Calculated properties

According to HSE06 hybrid DFT, an O vacancy near the interface of amorphous Al2O3 on amorphous In3GaZn2O8 (1.4 Å into the amorphous Al2O3 from interface 2, total charge 0, reaction: the O vacancy + H2 → 2 H on its cations) (remark: one path at one site in one model; not checked against measurements) has an energy of the transition state relative to the neutral site alone and H2 in the gas of 1.61 eV and an energy of the final state relative to the neutral site alone and H2 in the gas of -0.65 eV.
According to r2SCAN+rVV10, near-interfacial V_O in an amorphous Al$_{2}$O$_{3}$/InGa$_{3}$Zn$_{2}$O$_{8}$ bilayer, both layers amorphous (5.1 Å into the amorphous Al2O3 from interface 2, total charge 0, reaction: the O vacancy + H2 → 2 H on its cations) (remark: one path at one site in one model; not checked against measurements) has an energy of the transition state relative to the neutral site alone and H2 in the gas of 1.26 eV and an energy of the final state relative to the neutral site alone and H2 in the gas of -0.42 eV.
According to r2SCAN+rVV10, an O vacancy near the interface of amorphous SiO2 on amorphous InGaZnO4 (6.4 Å into the amorphous InGaZnO4 from interface 1, total charge 0, reaction: the O vacancy + H2 → 2 H on its cations) (remark: one path at one site in one model; may include a change elsewhere in the stack; not checked against measurements) has an energy of the transition state relative to the neutral site alone and H2 in the gas of 1.30 eV and an energy of the final state relative to the neutral site alone and H2 in the gas of 0.03 eV.
At the HISS level, an O vacancy near the HfO$_{2}$/SiO$_{2}$/Si$_{0.75}$Ge$_{0.25}$(001) interface (Si$_{0.75}$Ge$_{0.25}$ strained to Si) (2.6 Å into the amorphous SiO2 from interface 1, the upper (001) face of Si0.75Ge0.25 against SiO2, total charge 0, reaction: among the atoms of Si-Si + H2, a step that breaks H-H and forms Hf-O, Si-H and Si-H) (remark: one path at one site in one model; a more direct path may be much lower; not checked against measurements) shows an energy of the transition state relative to the neutral site alone and H2 in the gas of 1.88 eV.
According to r2SCAN meta-GGA, regular germanium-germanium bond near the interface of GeO$_{2}$ on Ge(001) (1.1 Å into the Ge from interface 1, total charge 0, reaction: Ge-Ge + H2 → Ge-H + H-Ge) (remark: one path at one site in one model; not checked against measurements) has an energy of the transition state relative to the neutral site alone and H2 in the gas of 2.84 eV and an energy of the final state relative to the neutral site alone and H2 in the gas of 1.34 eV.
According to r2SCAN+rVV10, a regular Si-Si bond near the SiO$_{2}$/Si$_{0.5}$Ge$_{0.5}$(001) interface with Si$_{0.5}$Ge$_{0.5}$ strained to Si (1.6 Å into the Si0.5Ge0.5 from interface 1, total charge 0, reaction: Si-Si + H2 → Si-H + H-Si) (remark: one path at one site in one model; not checked against measurements) has an energy of the transition state relative to the neutral site alone and H2 in the gas of 2.24 eV and an energy of the final state relative to the neutral site alone and H2 in the gas of 0.70 eV.
At the HSE06 hybrid DFT level, near-interfacial V_O in an amorphous Al$_{2}$O$_{3}$/InGaZn$_{4}$O$_{7}$ bilayer, both layers amorphous (2.6 Å into the amorphous InGaZn4O7 from interface 2, total charge 0, reaction: the O vacancy + H2 → 2 H on its cations) (remark: one path at one site in one model; not checked against measurements) shows an energy of the transition state relative to the neutral site alone and H2 in the gas of 1.82 eV and an energy of the final state relative to the neutral site alone and H2 in the gas of 0.51 eV.
According to r2SCAN meta-GGA, near-interfacial V_O in an amorphous HfO$_{2}$/InGaZn$_{4}$O$_{7}$ bilayer, both layers amorphous (2.7 Å into the amorphous InGaZn4O7 from interface 1, total charge 0, reaction: the O vacancy + H2 → 2 H on its cations) (remark: one path at one site in one model; may include a change elsewhere in the stack; a lower spin state wasn't relaxed; not checked against measurements) has an energy of the transition state relative to the neutral site alone and H2 in the gas of 1.82 eV.
At the RPBE level, an O vacancy near the interface of SiO2 on relaxed Si0.25Ge0.75(001) (0.1 Å into the Si0.25Ge0.75 from interface 1, total charge 0, reaction: Si-Si + H2 → Si-H + H-Si) (remark: one path at one site in one model; not checked against measurements) shows an energy of the transition state relative to the neutral site alone and H2 in the gas of 2.49 eV and an energy of the final state relative to the neutral site alone and H2 in the gas of 0.95 eV.
According to r2SCAN meta-GGA, an O vacancy near the interface of amorphous HfO2 on amorphous InGaZnO4 (1.5 Å into the amorphous HfO2 from interface 2, total charge 0, reaction: the O vacancy + H2 → 2 H on its cations) (remark: one path at one site in one model; not checked against measurements) has an energy of the transition state relative to the neutral site alone and H2 in the gas of 1.17 eV and an energy of the final state relative to the neutral site alone and H2 in the gas of 0.14 eV.
At the r2SCAN+rVV10 level, an O-vacancy defect near the HfO$_{2}$(100) (orthorhombic)/SiO$_{2}$ (amorphous) interface (0.7 Å into the orthorhombic HfO2 from interface 1, total charge 0, reaction: among the atoms of the O vacancy + H2, a step that breaks O-Si and forms Hf-O and Hf-H) (remark: one path at one site in one model; a more direct path may be much lower; a doubtful saddle; no saddle lies above both ends; not checked against measurements) shows an energy of the transition state relative to the neutral site alone and H2 in the gas of -0.34 eV.
At the HSE06 hybrid DFT level, a near-interface O vacancy in a-Al$_{2}$O$_{3}$/β-Ga$_{2}$O$_{3}$($\bar{2}$01) (6.0 Å into the β-Ga2O3 from interface 1, total charge 0, reaction: the O vacancy + H2 → 2 H on its cations) (remark: one path at one site in one model; the H2 is bound to the site; not checked against measurements) shows an energy of the transition state relative to the neutral site alone and H2 in the gas of 2.74 eV and an energy of the final state relative to the neutral site alone and H2 in the gas of 0.90 eV.
According to RPBE, an O vacancy near the interface of amorphous Al2O3 on amorphous InGaZnO4 (0.4 Å into the amorphous Al2O3 from interface 2, total charge 0, reaction: the O vacancy + H2 → 2 H on its cations) (remark: one path at one site in one model; the H2 is bound to the site; not checked against measurements) has an energy of the transition state relative to the neutral site alone and H2 in the gas of 1.92 eV and an energy of the final state relative to the neutral site alone and H2 in the gas of 0.83 eV.
At the HSE06 hybrid DFT level, vacant O site near the boundary between Al$_{2}$O$_{3}$ and Al$_{0.25}$Ga$_{0.75}$N(0001) (0.8 Å into the amorphous Al2O3 from interface 1, the Ga face, (0001), of Al0.25Ga0.75N against Al2O3, total charge 0, reaction: the O vacancy + H2 → 2 H on its cations) (remark: one path at one site in one model; an end point may not be fully relaxed; more than one step, with one saddle converged; not checked against measurements) shows an energy of the transition state relative to the neutral site alone and H2 in the gas of 1.63 eV.
According to RPBE, a regular Al-O bond near the interface of Al2O3 on cation-terminated In0.5Ga0.5As(001) (1.3 Å into the amorphous Al2O3 from interface 1, the upper cation-terminated (001) face of In0.5Ga0.5As against Al2O3, total charge 0, reaction: among the atoms of Al-O + H2, a step that breaks Ga-O, O-Al, O-Al and H-H and forms Ga-H, In-O and O-H) (remark: one path at one site in one model; a more direct path may be much lower; not checked against measurements) has an energy of the transition state relative to the neutral site alone and H2 in the gas of 2.47 eV.
At the HISS level, an O vacancy near an interface of the HfO$_{2}$/SiO$_{2}$/Si(001) stack (1.1 Å into the amorphous HfO2 from interface 2, the first interface of SiO2 with HfO2, total charge 0, reaction: the O vacancy + H2 → 2 H on its cations) (remark: one path at one site in one model; the H2 is bound to the site; a doubtful saddle; no saddle lies above both ends; not checked against measurements) shows an energy of the transition state relative to the neutral site alone and H2 in the gas of 0.84 eV.
According to HSE06 hybrid DFT, an O vacancy near the interface of SiO$_{2}$ on the polar faces of Al$_{0.25}$Ga$_{0.75}$N (1.0 Å into the amorphous SiO2 from interface 1, the metal face, (0001), of Al0.25Ga0.75N against SiO2, total charge 0, reaction: the O vacancy + H2 → 2 H on its cations) (remark: one path at one site in one model; not checked against measurements) has an energy of the transition state relative to the neutral site alone and H2 in the gas of 1.11 eV and an energy of the final state relative to the neutral site alone and H2 in the gas of -0.26 eV.